DFT results

Within DFT (PBE), Si3Ge [Cc] is found to have a volume of 19 Å3/atom.